compound; symmetry; method; magnetic moment [μB per atom]
Cs₂OsCl₂F₄; Fmmm, No. 69; r2SCAN+rVV10; 0.0
MgGaCrS4; Imma; r²SCAN; 0.0